First-principles data

* Ru in P6_3/mmc, triangular ruthenium adatom island (15 atoms) on the (0001)-oriented surface, one monolayer in height, in registry with no stacking fault, not reconstructed, 6×6 periodic cell, perimeter of type A steps (square microfacets): GGA-PBEsol lowering of its energy by relaxation 1.68 eV, mean bond length within the island 2.628 Å, mean height above the clean terrace 2.02 Å